First-principles data

| Crystal | Space group | Case | Functional | Remark | Result |
|---|---|---|---|---|---|
| gold dialuminide | No. 225 | Nb-for-Al substitution (Nb_Al), rich limits from the elemental reference phases or the onset of spontaneous vacancy formation, neglecting secondary compound phases | RPBE on r2SCAN geometries | not checked against measurements | solution energy (Au-rich, Nb from bulk Nb) 1.09 eV; solution energy (Al-rich, Nb from bulk Nb) 1.72 eV |
| amorphous Ta2O5 with one added Ni atom | - | q = +3, EF = Eg/2 above the VBM, average of the lowest-energy sites of all cells | PBEsol on r2SCAN geometries | not checked against measurements; a learned potential made the glass | solution energy (against bulk Ni) 1.26 eV; solution energy (against a free Ni atom) -4.20 eV |
| CoSi2 | Fm-3m | interstitial In | optB86b-vdW on r2SCAN geometries | not checked against measurements; it pushes an atom of Si off its site | solution energy (against bulk In) 3.29 eV |
| a-SiO2 (1 OH : 6 Si) with a single Rh interstitial | - | q = -1, EF = Eg/2 above the VBM, average of the lowest-energy sites of all cells | DD-PBE0 on r2SCAN geometries | not checked against measurements; the glass is a bond-switching model; the glass settled further in some cells | solution energy (against a free Rh atom) 1.50 eV |
| columbium carbide | No. 225 | Cl bound to the Nb vacancy, Cl in V_Nb (5 Nb, 9 C nearby), displaced host C, solution energy with vacancy formation, μ_Cl from Cl2(g), μ_Nb = elemental Nb | r2SCAN+rVV10 on rescaled r2SCAN geometries | not checked against measurements; the defect's cell may have distorted, which slightly raises its energy | solution energy (without zero-point energy) 6.04 eV; solution energy (with zero-point energy from r2SCAN) 6.08 eV |
| single Sr interstitial in amorphous sp² BN | - | in the 0 charge state, mean over the most stable site of each cell | HSE06 on r2SCAN geometries | not checked against measurements; the glass is a bond-switching model; the glass settled further in some cells | solution energy (against a free Sr atom) -3.57 eV |
| molybdenum monocarbide | No. 187 | Au-for-C substitution (Au_C), rich limits from the elemental reference phases or the onset of spontaneous vacancy formation, neglecting secondary compound phases | PBEsol on r2SCAN geometries | not checked against measurements | solution energy (Mo-rich, Au from bulk Au) 8.07 eV; solution energy (C-rich, Au from bulk Au) 8.52 eV |
| divanadium nitride | No. 162 | Sn-for-vanadium substitution (Sn_V) | RPBE on r2SCAN geometries | not checked against measurements | solution energy (against bulk Sn and bulk V) 4.22 eV |
| excess Ni atom dissolved in P-doped SiO2 glass with P:Si of 1:8 | - | q = +2, EF = Eg/2 above the VBM, average of the lowest-energy sites of all cells | HSE06 on r2SCAN geometries | not checked against measurements; the glass is a bond-switching model | solution energy (against a free Ni atom) -1.33 eV |
| RuTi | No. 221 | Fe-for-Ti substitution (Fe_Ti) | optB86b-vdW on r2SCAN geometries | not checked against measurements | solution energy (against bulk Fe and bulk Ti) 1.85 eV |
| molybdenum monophosphide | No. 187 | Nb interstitial defect (Nb_i) | r2SCAN | not checked against measurements; it pushes an atom of Mo off its site | solution energy (against bulk Nb) 6.63 eV |
| Nb2N | P-31m | interstitial C, most stable site, C taken from CH4 with release of H2 | PBEsol on rescaled r2SCAN geometries | not checked against measurements; the lowest interstitial has a host atom off its site, which may take a high barrier to reach; in the undisturbed crystal it would dissolve less, bind to vacancies more strongly and perhaps move faster | solution energy (without zero-point energy) 0.79 eV; solution energy (with zero-point energy from r2SCAN) 0.26 eV |
| TiAlN2 | I41/amd | interstitial I, most stable site, I taken from HI with release of H2 | PBEsol on rescaled r2SCAN geometries | not checked against measurements; the small cell strains the interstitial, raising its energy | solution energy (without zero-point energy) 13.57 eV; solution energy (with zero-point energy from r2SCAN) 13.60 eV |
| titanium(IV) carbide | No. 225 | He bound to the C vacancy, He neighbors: 6 Ti + 12 C, incl. vacancy formation energy, μ(He) from He(g), μ(C) from elemental C | r2SCAN | not checked against measurements | solution energy (without zero-point energy) 2.77 eV; solution energy (with zero-point energy) 2.82 eV |
| dipalladium silicide | No. 189 | Nb interstitial defect (Nb_i) | PBEsol on r2SCAN geometries | not checked against measurements; a lower, disordered structure isn't counted | solution energy (against bulk Nb) 1.51 eV |
| copper dialuminide | No. 140 | Nb-for-Cu substitution (Nb_Cu) | RPBE on r2SCAN geometries | not checked against measurements | solution energy (against bulk Nb and bulk Cu) 1.57 eV |